CaAu4Al8Si [P4mm], Ag substituting for Au (site 4 of 4), 1 in 8
functional: r2SCAN+SOC
remark: doubtful
electronic DOS in a window of about ±0.4 eV centered on the Fermi energy: 0.248 states/eV per atom

cubic Laves phase Co2Nb
functional: HSE06 hybrid DFT
electronic DOS in a window of about ±0.4 eV centered on the Fermi energy: 0.841 states/eV per atom